{"formula": "amorphous phase of In-Ga-Zn-O with 10:1:1 cation stoichiometry", "case": "O atom (bonded to 2 In and 2 Zn; 3.84 Å from the defect) at interstitial H (charge -1; as a hydroxyl; nearest metals In at 2.7 Å, In at 2.8 Å, Zn at 2.9 Å, In at 3.2 Å and In at 3.3 Å)", "xc": "HSE06 on r2SCAN geometries", "remark": "such values missed their lab check; a learned potential made the glass; it may ionize in a larger cell; metals trap two of the electrons, and in HSE06 such forms are almost never as stable as charge +1", "NQCC C_Q for ¹⁷O [MHz]": -2.49}
{"formula": "amorphous In-Ga-Zn oxide (In:Ga:Zn = 1:2:1)", "case": "O atom (bonded to 2 Ga and 2 Zn at 1.93 to 2.16 Å), defect-free, quenched sample 5", "xc": "LAK on r2SCAN geometries", "remark": "such values missed their lab check; a learned potential made the glass", "NQCC C_Q for ¹⁷O [MHz]": -1.18}
{"formula": "amorphous In-Ga-Zn oxide (In:Ga:Zn = 2:1:3)", "case": "O atom (bonded to 1 In and 2 Zn; to 1 In and 3 Zn without the defect; 3.09 Å from the defect) at an O vacancy (charge +2; the missing O was bonded to 2 In and 2 Zn; nearest metals In at 2.3 Å, In at 2.6 Å, Zn at 2.7 Å, Zn at 3.0 Å and Zn at 3.1 Å)", "xc": "r²SCAN", "remark": "such values missed their lab check; a learned potential made the glass", "NQCC C_Q for ¹⁷O [MHz]": 5.13, "quadrupolar asymmetry": 0.72}
{"formula": "a-GaZnO (Ga:Zn = 2:1)", "case": "O atom (bonded to 1 Ga and 2 Zn; 3.52 Å from the defect) at an O vacancy with one H 2.2 Å away (charge -1; as H on metal; the missing O was bonded to 2 Ga and 1 Zn; the metals nearest to the vacant site are Ga at 1.2 Å, Zn at 1.9 Å, Ga at 2.4 Å, Ga at 2.7 Å and Zn at 3.1 Å)", "xc": "HSE06 on r2SCAN geometries", "remark": "such values missed their lab check; a learned potential made the glass; metals trap two of the electrons; the sign means little, as η is near 1", "NQCC C_Q for ¹⁷O [MHz]": -3.70}
{"formula": "amorphous phase of In-Ga-Zn-O with 2:3:1 cation stoichiometry", "case": "O atom (bonded to 3 In and 1 Ga; 2.88 Å from the defect) at interstitial H (charge +1; as a hydroxyl; nearest metals Ga at 2.4 Å, In at 2.5 Å, Ga at 2.5 Å, Ga at 2.8 Å and Ga at 3.0 Å)", "xc": "LAK on r2SCAN geometries", "remark": "such values missed their lab check; a learned potential made the glass; includes a lasting rearrangement of the glass", "NQCC C_Q for ¹⁷O [MHz]": -2.96}
{"formula": "a-InGaO (In:Ga = 1:5)", "case": "O atom (bonded to 3 Ga; 3.02 Å from the defect) at interstitial H (charge -1; as H on metal; nearest metals Ga at 1.5 Å, In at 2.3 Å, Ga at 2.3 Å, Ga at 3.5 Å and Ga at 3.5 Å)", "xc": "r²SCAN", "remark": "such values missed their lab check; a learned potential made the glass; usually not the lowest form at this charge; includes a lasting rearrangement of the glass", "NQCC C_Q for ¹⁷O [MHz]": 5.23, "quadrupolar asymmetry": 0.49}
{"formula": "a-GaZnO (Ga:Zn = 5:1)", "case": "O atom (bonded to 3 Ga; 3.04 Å from the defect) at interstitial H (charge -1; as H on metal; nearest metals Ga at 1.5 Å, Ga at 2.7 Å, Ga at 2.8 Å, Ga at 3.2 Å and Zn at 3.4 Å)", "xc": "HSE06 on r2SCAN geometries", "remark": "such values missed their lab check; a learned potential made the glass; usually not the lowest form at this charge", "NQCC C_Q for ¹⁷O [MHz]": 5.77}
{"formula": "a-InGaO (In:Ga = 2:1)", "case": "O atom (bonded to 2 In and 1 Ga; 3.08 Å from the defect) at an O vacancy (charge +2; the missing O was bonded to 2 In and 1 Ga; nearest metals In at 2.0 Å, In at 2.1 Å, Ga at 2.4 Å, In at 2.9 Å and Ga at 3.4 Å)", "xc": "LAK on r2SCAN geometries", "remark": "such values missed their lab check; a learned potential made the glass; includes a lasting rearrangement of the glass", "NQCC C_Q for ¹⁷O [MHz]": 5.50}
{"formula": "amorphous phase of In-Ga-Zn-O with 3:2:1 cation stoichiometry", "case": "O atom (bonded to 3 Ga at 1.83 to 1.88 Å), pristine, quenched model 8", "xc": "r2SCAN with semicore states", "remark": "such values missed their lab check; a learned potential made the glass", "NQCC C_Q for ¹⁷O [MHz]": 5.73}
{"formula": "amorphous Ga-Zn oxide (Ga:Zn = 1:5)", "case": "O atom (bonded to 4 Zn; 3.38 Å from the defect) at an O vacancy (charge 0; the missing O was bonded to 1 Ga and 3 Zn; nearest metals Zn at 1.4 Å, Zn at 1.8 Å, Zn at 1.9 Å, Ga at 3.0 Å and Zn at 3.4 Å)", "xc": "HSE06 on r2SCAN geometries", "remark": "such values missed their lab check; a learned potential made the glass; includes a lasting rearrangement of the glass", "NQCC C_Q for ¹⁷O [MHz]": -1.79}
{"formula": "amorphous phase of In-Ga-Zn-O with 5:1:3 cation stoichiometry", "case": "O atom (neighbours Ga at 1.84 Å (which has 4 O), Zn at 1.94 Å (4 O), Zn at 2.20 Å (5 O), Zn at 2.40 Å (5 O); 3.26 Å from the defect) at an O vacancy (charge +2; the missing O was bonded to 2 In and 2 Zn; nearest metals Zn at 2.4 Å, In at 2.6 Å, Zn at 2.6 Å, In at 2.7 Å and In at 3.3 Å)", "xc": "r²SCAN", "remark": "such values missed their lab check; a learned potential made the glass; includes a lasting rearrangement of the glass", "NQCC C_Q for ¹⁷O [MHz]": 3.07, "quadrupolar asymmetry": 0.68}
{"formula": "amorphous phase of In-Ga-Zn-O with 1:1:2 cation stoichiometry", "case": "O atom (bonded to 1 In and 2 Zn at 1.94 to 2.09 Å), pristine, quenched model 7", "xc": "LAK on r2SCAN geometries", "remark": "such values missed their lab check; a learned potential made the glass; the sign means little, as η is near 1", "NQCC C_Q for ¹⁷O [MHz]": 4.04}
{"formula": "amorphous phase of In-Ga-Zn-O with 1:3:6 cation stoichiometry", "case": "O atom (bonded to 1 In, 1 Ga and 2 Zn at 1.90 to 2.24 Å), pristine, quenched model 8", "xc": "r2SCAN with semicore states", "remark": "such values missed their lab check; a learned potential made the glass; the sign means little, as η is near 1", "NQCC C_Q for ¹⁷O [MHz]": 4.49}
{"formula": "a-InGaZnO4 obtained at a quenching rate of 3 K ps⁻¹", "case": "O atom (bonded to 2 Ga and 1 Zn at 1.84 to 2.13 Å), pristine, quenched model 6", "xc": "LAK on r2SCAN geometries", "remark": "such values missed their lab check; a learned potential made the glass; the sign means little, as η is near 1", "NQCC C_Q for ¹⁷O [MHz]": -5.04}
{"formula": "amorphous In-Ga-Zn oxide (In:Ga:Zn = 5:1:6)", "case": "O atom (bonded to 1 In and 3 Zn; 2.89 Å from the defect) at an O vacancy holding one H (charge -1; as H on metal; the missing O was bonded to 1 In and 2 Zn; nearest metals Zn at 1.9 Å, Zn at 2.0 Å, In at 2.4 Å, In at 2.7 Å and Zn at 2.8 Å)", "xc": "r²SCAN", "remark": "such values missed their lab check; a learned potential made the glass; metals trap two of the electrons, and in HSE06 such forms are almost never as stable as charge +1", "NQCC C_Q for ¹⁷O [MHz]": -2.01, "quadrupolar asymmetry": 0.82}
{"formula": "a-InGaO (In:Ga = 1:2)", "case": "O atom (bonded to 2 In and 1 Ga at 1.83 to 2.16 Å), pristine, quenched model 6", "xc": "r2SCAN with semicore states", "remark": "such values missed their lab check; a learned potential made the glass", "NQCC C_Q for ¹⁷O [MHz]": 4.08}
{"formula": "a-InZnO (In:Zn = 1:1)", "case": "O atom (neighbours Zn at 1.93 Å (which has 4 O), Zn at 2.04 Å (4 O), In at 2.20 Å (5 O), In at 2.43 Å (6 O); 2.5 Å from the defect) at an O vacancy holding one H (charge +1; as H on metal; the missing O was bonded to 2 In and 2 Zn; nearest metals Zn at 1.9 Å, In at 2.1 Å, In at 2.2 Å, Zn at 2.3 Å and Zn at 3.0 Å)", "xc": "HSE06 on r2SCAN geometries", "remark": "such values missed their lab check; a learned potential made the glass", "NQCC C_Q for ¹⁷O [MHz]": -2.49, "quadrupolar asymmetry": 0.48}
{"formula": "amorphous Ga-Zn oxide (Ga:Zn = 1:1)", "case": "O atom (bonded to 2 Ga and 1 Zn; 2.60 Å from the defect) at an O vacancy holding one H (charge +1; as H on metal; the missing O was bonded to 2 Ga and 1 Zn; nearest metals Ga at 1.8 Å, Ga at 1.9 Å, Zn at 2.6 Å, Zn at 2.9 Å and Ga at 3.3 Å)", "xc": "LAK on r2SCAN geometries", "remark": "such values missed their lab check; a learned potential made the glass", "NQCC C_Q for ¹⁷O [MHz]": 3.16}
{"formula": "amorphous In-Zn oxide (In:Zn = 1:2)", "case": "O atom (bonded to 4 Zn; 3.12 Å from the defect) at an O vacancy (charge 0; the missing O was bonded to 1 In and 2 Zn; nearest metals Zn at 1.6 Å, Zn at 1.6 Å, In at 1.9 Å, Zn at 3.3 Å and Zn at 3.4 Å)", "xc": "LAK on r2SCAN geometries", "remark": "such values missed their lab check; a learned potential made the glass", "NQCC C_Q for ¹⁷O [MHz]": -3.23}
{"formula": "amorphous phase of In-Ga-Zn-O with 2:1:2 cation stoichiometry", "case": "O atom (bonded to 1 In, 1 Ga and 2 Zn; 3.18 Å from the defect) at interstitial H (charge -1; as H on metal; nearest metals Zn at 1.7 Å, Zn at 1.8 Å, In at 3.0 Å, Ga at 3.0 Å and In at 3.2 Å)", "xc": "r²SCAN", "remark": "such values missed their lab check; a learned potential made the glass; usually not the lowest form at this charge", "NQCC C_Q for ¹⁷O [MHz]": 2.93, "quadrupolar asymmetry": 0.63}
{"formula": "a-InZnO (In:Zn = 5:1)", "case": "O atom (bonded to 2 In and 1 Zn; 3.68 Å from the defect) at an O vacancy (charge 0; the missing O was bonded to 4 In; nearest metals In at 1.9 Å, In at 2.3 Å, In at 2.5 Å, In at 2.7 Å and Zn at 3.1 Å)", "xc": "LAK on r2SCAN geometries", "remark": "such values missed their lab check; a learned potential made the glass; it may ionize in a larger cell", "NQCC C_Q for ¹⁷O [MHz]": 4.70}
{"formula": "amorphous In-Ga oxide (In:Ga = 3:1)", "case": "O atom (bonded to 3 In and 1 Ga; 2.73 Å from the defect) at an O vacancy holding two H (charge +2; as one H on metal and a hydroxyl; the missing O was bonded to 3 In and 1 Ga; nearest metals Ga at 2.0 Å, In at 2.1 Å, In at 2.2 Å, In at 2.4 Å and In at 3.6 Å)", "xc": "HSE06 on r2SCAN geometries", "remark": "such values missed their lab check; a learned potential made the glass", "NQCC C_Q for ¹⁷O [MHz]": -2.67}
{"formula": "amorphous phase of In-Ga-Zn-O with 3:1:2 cation stoichiometry", "case": "O atom (bonded to 1 In and 2 Ga; 3.17 Å from the defect) at an O vacancy holding two H (charge +2; as one H on metal and a hydroxyl; the missing O was bonded to 1 In and 2 Zn; nearest metals Zn at 1.9 Å, Zn at 2.0 Å, In at 2.1 Å, In at 3.3 Å and Ga at 3.4 Å)", "xc": "LAK on r2SCAN geometries", "remark": "such values missed their lab check; a learned potential made the glass", "NQCC C_Q for ¹⁷O [MHz]": 4.81}
{"formula": "amorphous form of In2O3", "case": "O atom (bonded to 4 In; 2.34 Å from the defect) at interstitial H (charge -1; as a hydroxyl; nearest metals In at 2.6 Å, In at 2.7 Å, In at 2.8 Å, In at 2.8 Å and In at 2.9 Å)", "xc": "r²SCAN", "remark": "such values missed their lab check; a learned potential made the glass; metals trap two of the electrons, and in HSE06 such forms are almost never as stable as charge +1; includes a lasting rearrangement of the glass", "NQCC C_Q for ¹⁷O [MHz]": 1.86, "quadrupolar asymmetry": 0.85}
{"formula": "amorphous Ga-Zn oxide (Ga:Zn = 1:2)", "case": "O atom (bonded to 1 Ga and 3 Zn; 3.53 Å from the defect) at an O vacancy holding two H (charge +2; as one H on metal and a hydroxyl; the missing O was bonded to 1 Ga and 3 Zn; nearest metals Zn at 1.7 Å, Zn at 2.0 Å, Zn at 2.9 Å, Ga at 3.0 Å and Zn at 3.1 Å)", "xc": "r²SCAN", "remark": "such values missed their lab check; a learned potential made the glass; includes a lasting rearrangement of the glass; the sign means little, as η is near 1", "NQCC C_Q for ¹⁷O [MHz]": 1.99, "quadrupolar asymmetry": 0.98}
{"formula": "amorphous form of Ga2O3", "case": "O atom (bonded to 3 Ga at 1.82 to 2.06 Å), pristine, quenched model 8", "xc": "LAK on r2SCAN geometries", "remark": "such values missed their lab check; a learned potential made the glass", "NQCC C_Q for ¹⁷O [MHz]": 5.76}
{"formula": "amorphous In-Zn oxide (In:Zn = 1:3)", "case": "O atom (bonded to 1 In and 3 Zn; 3.93 Å from the defect) at an O vacancy (charge +2; the missing O was bonded to 4 Zn; nearest metals Zn at 1.9 Å, Zn at 2.1 Å, Zn at 2.4 Å, Zn at 2.9 Å and Zn at 2.9 Å)", "xc": "r²SCAN", "remark": "such values missed their lab check; a learned potential made the glass", "NQCC C_Q for ¹⁷O [MHz]": -1.40, "quadrupolar asymmetry": 0.67}
{"formula": "a-InGaO (In:Ga = 1:1)", "case": "O atom (bonded to 1 In and 3 Ga; 2.95 Å from the defect) at an O vacancy holding two H (charge +2; as one H on metal and a hydroxyl; the missing O was bonded to 3 Ga; nearest metals Ga at 1.9 Å, Ga at 2.0 Å, Ga at 2.4 Å, In at 3.3 Å and Ga at 3.3 Å)", "xc": "r²SCAN", "remark": "such values missed their lab check; a learned potential made the glass", "NQCC C_Q for ¹⁷O [MHz]": -3.30, "quadrupolar asymmetry": 0.60}
{"formula": "amorphous phase of In-Ga-Zn-O with 1:1:4 cation stoichiometry", "case": "O atom (bonded to 2 In and 2 Zn; 3.33 Å from the defect) at an O vacancy holding one H (charge +1; as H on metal; the missing O was bonded to 1 In and 2 Zn; nearest metals Zn at 1.7 Å, Zn at 1.7 Å, Zn at 2.8 Å, In at 3.0 Å and In at 3.3 Å)", "xc": "r²SCAN", "remark": "such values missed their lab check; a learned potential made the glass; includes a lasting rearrangement of the glass", "NQCC C_Q for ¹⁷O [MHz]": -1.66, "quadrupolar asymmetry": 0.44}
{"formula": "a-InZnO (In:Zn = 2:1)", "case": "O atom (bonded to 2 In and 2 Zn; 3.89 Å from the defect) at an O vacancy holding one H (charge +1; as H on metal; the missing O was bonded to 3 In and 1 Zn; nearest metals In at 2.1 Å, In at 2.2 Å, In at 2.5 Å, Zn at 2.7 Å and In at 3.6 Å)", "xc": "LAK on r2SCAN geometries", "remark": "such values missed their lab check; a learned potential made the glass; includes a lasting rearrangement of the glass", "NQCC C_Q for ¹⁷O [MHz]": -1.03}
{"formula": "amorphous phase of In-Ga-Zn-O with 3:1:1 cation stoichiometry", "case": "O atom (bonded to 1 Ga and 2 Zn; 2.71 Å from the defect) at an O vacancy with one H 2.1 Å away (charge -1; as H on metal; the missing O was bonded to 1 In and 3 Zn; the metals nearest to the vacant site are Zn at 1.6 Å, Zn at 1.9 Å, In at 2.0 Å, Zn at 2.7 Å and Zn at 3.3 Å)", "xc": "LAK on r2SCAN geometries", "remark": "such values missed their lab check; a learned potential made the glass; it may ionize in a larger cell; metals trap two of the electrons, and in HSE06 such forms are almost never as stable as charge +1; the sign means little, as η is near 1", "NQCC C_Q for ¹⁷O [MHz]": 4.08}
{"formula": "amorphous In-Ga-Zn oxide (In:Ga:Zn = 2:1:1)", "case": "O atom (bonded to 2 Ga and 1 Zn; 3.53 Å from the defect) at an O vacancy (charge +2; the missing O was bonded to 3 In and 1 Zn; nearest metals In at 2.2 Å, In at 2.4 Å, In at 2.4 Å, Zn at 2.9 Å and Ga at 3.5 Å)", "xc": "LAK on r2SCAN geometries", "remark": "such values missed their lab check; a learned potential made the glass; includes a lasting rearrangement of the glass", "NQCC C_Q for ¹⁷O [MHz]": -4.77}